{"compound": "aqueous-phase [Pt(NH₃)(OH)₄(H₂O)]", "system": "octahedrally coordinated, singlet spin state", "method": "ωB97M-V/SMD//B3LYP-D4 with no outer waters", "Wiberg bond index (WBI) for Pt–N(ammonia)": 0.41, "Pt–OH Wiberg bond index (min)": 0.46, "largest Pt–hydroxide Wiberg bond order": 0.60, "Pt–O(water) Wiberg bond order": 0.27}